formula, space group, method, magnetic moment [μB/atom]
Mn8PdAu, #123, r²SCAN, 0.00
LaBiFe2O6, #146, r2SCAN+rVV10, 0.00
Li4Fe3VO8, #35, r2SCAN+U, 0.00
ordered Cs3LaI3.5Br2.5, #1, r2SCAN+rVV10, 0.00